First-principles data

When gaseous ReBr4 (name: rhenium tetrabromide) is calculated with binary-encounter-Bethe (BEB) theory on G0W0 levels//ωB97X-D3(BJ) (remark: not checked against measurements), the total electron-impact ionization cross section at 10 eV is 0.283 Å², the total electron-impact ionization cross section at 12 eV is 1.38 Å², the total electron-impact ionization cross section at 15 eV is 5.25 Å², the total electron-impact ionization cross section at 20 eV is 11.1 Å², the total electron-impact ionization cross section at 30 eV is 17.9 Å² and the total electron-impact ionization cross section at 50 eV is 22.4 Å².

We ran binary-encounter-Bethe (BEB) theory on G0W0 levels//ωB97X-D3(BJ) on gaseous IrClBr3 (name: tribromochloroiridium) (remark: not checked against measurements; a ground state's spin is unsure) and found that its total electron-impact ionization cross section at 10 eV is 0.130 Å², its total electron-impact ionization cross section at 12 eV is 1.25 Å², its total electron-impact ionization cross section at 15 eV is 4.64 Å², its total electron-impact ionization cross section at 20 eV is 10.3 Å², its total electron-impact ionization cross section at 30 eV is 17.0 Å² and its total electron-impact ionization cross section at 50 eV is 21.7 Å².

When gaseous RuBr2(CO)4 (name: dibromotetracarbonylruthenium) is calculated with binary-encounter-Bethe (BEB) theory on Hartree-Fock orbitals with an ωB97M-V threshold (remark: not checked against measurements), the total electron-impact ionization cross section at 10 eV is 0.153 Å².

When gaseous BMe3(thf) (name: trimethyl(tetrahydrofuran)boron) is calculated with binary-encounter-Bethe (BEB) theory on G0W0 levels//ωB97X-D3(BJ) (remark: not checked against measurements), the total electron-impact ionization cross section at 10 eV is 0.0272 Å², the total electron-impact ionization cross section at 12 eV is 0.616 Å², the total electron-impact ionization cross section at 15 eV is 3.10 Å², the total electron-impact ionization cross section at 20 eV is 8.64 Å², the total electron-impact ionization cross section at 30 eV is 16.9 Å² and the total electron-impact ionization cross section at 50 eV is 23.6 Å².

We ran binary-encounter-Bethe (BEB) theory on G0W0 levels//ωB97X-D3(BJ) on gaseous MgCp2 (name: bis(cyclopentadienyl)magnesium) (remark: not checked against measurements) and found that its total electron-impact ionization cross section at 10 eV is 1.06 Å², its total electron-impact ionization cross section at 12 eV is 2.62 Å², its total electron-impact ionization cross section at 15 eV is 5.69 Å², its total electron-impact ionization cross section at 20 eV is 11.4 Å², its total electron-impact ionization cross section at 30 eV is 19.7 Å² and its total electron-impact ionization cross section at 50 eV is 25.9 Å².

When gaseous RuCl2(CO)3 (name: tricarbonyldichlororuthenium) is calculated with binary-encounter-Bethe (BEB) theory on G0W0 levels//ωB97X-D3(BJ) (remark: not checked against measurements), the total electron-impact ionization cross section at 10 eV is 0.0274 Å², the total electron-impact ionization cross section at 12 eV is 0.962 Å², the total electron-impact ionization cross section at 15 eV is 3.40 Å², the total electron-impact ionization cross section at 20 eV is 7.38 Å², the total electron-impact ionization cross section at 30 eV is 13.9 Å² and the total electron-impact ionization cross section at 50 eV is 19.5 Å².

We ran binary-encounter-Bethe (BEB) theory on G0W0 levels//ωB97X-D3(BJ) on gaseous MoClBr3 (name: tribromochloromolybdenum) (remark: not checked against measurements) and found that its total electron-impact ionization cross section at 10 eV is 0.160 Å², its total electron-impact ionization cross section at 12 eV is 0.872 Å², its total electron-impact ionization cross section at 15 eV is 4.30 Å², its total electron-impact ionization cross section at 20 eV is 9.76 Å², its total electron-impact ionization cross section at 30 eV is 16.2 Å² and its total electron-impact ionization cross section at 50 eV is 20.5 Å².

When gaseous SeH(OMe) (name: hydrido(methoxo)selenium) is calculated with binary-encounter-Bethe (BEB) theory on G0W0 levels//ωB97X-D3(BJ) (remark: not checked against measurements), the total electron-impact ionization cross section at 10 eV is 0.151 Å², the total electron-impact ionization cross section at 12 eV is 0.638 Å², the total electron-impact ionization cross section at 15 eV is 1.68 Å², the total electron-impact ionization cross section at 20 eV is 3.71 Å², the total electron-impact ionization cross section at 30 eV is 6.62 Å² and the total electron-impact ionization cross section at 50 eV is 8.93 Å².

When gaseous NiF(dmap) (name: (1-dimethylamino-2-propoxo)fluoronickel) is calculated with binary-encounter-Bethe (BEB) theory on G0W0 levels//ωB97X-D3(BJ) (remark: not checked against measurements), the total electron-impact ionization cross section at 10 eV is 0.0634 Å², the total electron-impact ionization cross section at 12 eV is 0.531 Å², the total electron-impact ionization cross section at 15 eV is 2.05 Å², the total electron-impact ionization cross section at 20 eV is 6.08 Å², the total electron-impact ionization cross section at 30 eV is 12.7 Å² and the total electron-impact ionization cross section at 50 eV is 19.1 Å².

We ran binary-encounter-Bethe (BEB) theory on Hartree-Fock orbitals with an ωB97M-V threshold on gaseous PtBr3 (name: platinum tribromide) (remark: not checked against measurements) and found that its total electron-impact ionization cross section at 10 eV is 0.0102 Å² and its total electron-impact ionization cross section at 12 eV is 0.434 Å².

When gaseous GeMe3Et (name: ethyltrimethylgermane) is calculated with binary-encounter-Bethe (BEB) theory on G0W0 levels//ωB97X-D3(BJ) (remark: not checked against measurements), the total electron-impact ionization cross section at 10 eV is 0.00711 Å², the total electron-impact ionization cross section at 12 eV is 0.704 Å², the total electron-impact ionization cross section at 15 eV is 2.67 Å², the total electron-impact ionization cross section at 20 eV is 7.46 Å², the total electron-impact ionization cross section at 30 eV is 14.1 Å² and the total electron-impact ionization cross section at 50 eV is 19.0 Å².

We ran binary-encounter-Bethe (BEB) theory on G0W0 levels//ωB97X-D3(BJ) on gaseous PH2(NEt2) (name: (diethylamino)phosphine) (remark: not checked against measurements) and found that its total electron-impact ionization cross section at 10 eV is 0.264 Å², its total electron-impact ionization cross section at 12 eV is 0.966 Å², its total electron-impact ionization cross section at 15 eV is 2.87 Å², its total electron-impact ionization cross section at 20 eV is 7.10 Å², its total electron-impact ionization cross section at 30 eV is 13.2 Å² and its total electron-impact ionization cross section at 50 eV is 17.9 Å².